First-principles data

amorphous SiO2 of ordinary density, built by bond switching, one He atom, at one cell's lowest site, centred 3.21 Å from the nearest atom of the undisturbed glass, closest contact He to O 3.21 Å by rev-vdW-DF2 on r²SCAN+rVV10 geometries (remark: not checked against measurements; the glass is a bond-switching model) => solution energy (from the free gas, negative if bound) -0.05 eV
TaN [P-6m2], Co on Ta's site, rich limits set by the pure elements or spontaneous vacancies, ignoring other compounds by r2SCAN (remark: not checked against measurements) => solution energy (Ta-rich, Co from bulk Co) 3.50 eV, solution energy (N-rich, Co from bulk Co) 0.85 eV
cubic AlRu [Pm-3m, No. 221], O trapped at a vacancy of Ru, O coordination: 2 Al + 3 Ru, vacancy E_f included, O ref.: H2O with H2 evolved, Ru ref.: pure element by r2SCAN (remark: not checked against measurements) => solution energy (without zero-point energy) 2.33 eV, solution energy (with zero-point energy) 2.12 eV
an extra Ta atom in amorphous TiSi, relaxed from the largest voids, mean over sites by RPBE on r²SCAN geometries (remark: not checked against measurements; a learned potential made the glass) => solution energy (against bulk Ta) -0.13 eV
extra Cu atom in OSG (SiCOH) with a CH3:Si ratio of 1:3, in the 0 charge state, mean over the most stable site of each cell by r2SCAN (remark: not checked against measurements; the glass is a bond-switching model) => solution energy (against bulk Cu) 3.48 eV, solution energy (against a free Cu atom) -0.42 eV
carbon-doped oxide (SiCOH) with one CH3 per Si (amorphous Si22C22O33H66 model), one H2O molecule, lowest-energy interstitial site of one cell, centre 1.33 Å from the nearest pristine host atom, shortest contact with the host H···O 1.87 Å by r²SCAN on r²SCAN+rVV10 geometries (remark: not checked against measurements; the glass is a bond-switching model) => solution energy (from the free gas, negative if bound) -0.42 eV
single interstitial Au atom in a-As2Se3, charge q = +3, EF − E_VBM = Eg/2, mean of the per-cell minimum-energy sites by r2SCAN (remark: not checked against measurements; a learned potential made the glass; the guest binds to a flaw of the glass in some cells) => solution energy (against bulk Au) 2.11 eV, solution energy (against a free Au atom) -1.32 eV
TaSi2 [P6222], Li on Ta's site, rich limits set by the pure elements or spontaneous vacancies, ignoring other compounds by RPBE on r²SCAN geometries (remark: not checked against measurements) => solution energy (Ta-rich, Li from bulk Li) 2.00 eV, solution energy (Si-rich, Li from bulk Li) 0.67 eV